Calculated properties

| crystal | space group | case | functional | remark | result |
|---|---|---|---|---|---|
| gaseous Ru(EtCp)Et(CO)2 | - | name: dicarbonyl(ethyl)(ethylcyclopentadienyl)ruthenium | G0W0@ωB97X-D3(BJ)//ωB97X-D3(BJ) | not checked against measurements | binding energy of occupied level 19, counted from the highest, with levels of like energy grouped 18.1 eV; binding energy of occupied level 20, counted from the highest, with levels of like energy grouped 18.3 eV; binding energy of occupied level 21, counted from the highest, with levels of like energy grouped 18.4 eV; binding energy of occupied level 22, counted from the highest, with levels of like energy grouped 18.5 eV; binding energy of occupied level 23, counted from the highest, with levels of like energy grouped 19.4 eV; binding energy of occupied level 24, counted from the highest, with levels of like energy grouped 20.7 eV |
| amorphous InGaO_x (In/Ga = 1/2) | - | nearest metal to an H on metal at an O vacancy holding two H (charge 0) | HSE06 ΔSCF on r2SCAN geometries | not checked against measurements; a learned potential made the glass; some sites include a lasting rearrangement of the glass | Ga 2p binding energy minus its mean value in the defect-free film (averaged over 15 Ga sites) -0.24 eV; lowest Ga 2p chemical shift from the mean gallium binding energy in the defect-free film (15 sites where the atom is gallium) -0.80 eV; XPS binding-energy shift of Ga 2p from the gallium average in the defect-free film (highest value among 15 sites where the probed atom is Ga) 0.04 eV; 1-sigma scatter of the Ga 2p core-electron binding energy shift (ΔCEBE) across 15 sites where the atom concerned is gallium 0.22 eV; average Ga 2p BE shift for the 6 sites with 3 O and 1 H nearest neighbors (vs. the Ga mean in the defect-free film) -0.18 eV; average Ga 2p BE shift for the 9 sites with 4 O and 1 H nearest neighbors (vs. the Ga mean in the defect-free film) -0.29 eV |
| 4H-SiC | P63mc | P on Si's site next to interstitial F, 4H polytype, charge +1, spin 1/2, on the quasi-cubic site of Si, about C1 symmetry, nucleus: Si with 4 C at 1.83 to 1.88 Å, 1.83 Å from the atom with the most spin | DD-PBE0 on HSE06 geometries | this charge is never the stable one | spin-up minus spin-down electron count in the atom's Voronoi cell 0.015 electrons |
| single Cu adatom on Al(111) with 0.25 ML Ag substituted into the top layer | - | - | transition-state theory on PBEsol with r2SCAN+rVV10's prefactor | not checked against measurements; the added element's arrangement is assumed; the prefactor is assumed, and may be tenfold off | surface exchange rate per path for the adatom at 25 °C 5700 s⁻¹; surface exchange rate per path for the adatom at 100 °C 310000 s⁻¹; surface exchange rate per path for the adatom at 250 °C 3.1e+07 s⁻¹; surface exchange rate per path for the adatom at 400 °C 3.9e+08 s⁻¹ |
| gas-phase ion-pair formation e⁻ + YCp2Br → YCp2⁺ + Br⁻ + e⁻ | - | - | PBE0-D3(BJ)//ωB97X-D3(BJ) | not checked against measurements | thermochemical onset at 0 K 6.33 eV |
| AuAl2 | Fm-3m | free-standing 0.77 nm diameter [110] nanowire, 11 atoms per repeat, as Al7Au4 | r2SCAN | - | N_broken/N_bulk for bonds no longer than 3.12 Å in the ideal cut 33 %; fraction of atoms with CN < CN_bulk in the ideal bulk-truncated structure 91 % |
| amorphous InZnO_x (In/Zn = 2/1) | - | In atom (bonded to 6 O at 2.08 to 2.35 Å), quenched sample no. 6, free of defects | r2SCAN with semicore states | such values missed their lab check, which had only other elements; a learned potential made the glass | C_Q(¹¹⁵In) -216 MHz |
| amorphous InGaZnO_x (In/Ga/Zn molar ratio 3/2/1) | - | O atom (bonded to 4 In; 2.98 Å from the defect) at an O vacancy holding two H (charge +2; as one H on metal and a hydroxyl; the missing O was bonded to 3 In and 1 Ga; nearest metals In at 2.1 Å, In at 2.2 Å, Ga at 2.4 Å, In at 2.4 Å and Ga at 3.7 Å) | LAK on r2SCAN geometries | such values missed their lab check; a learned potential made the glass | C_Q(¹⁷O) -1.57 MHz |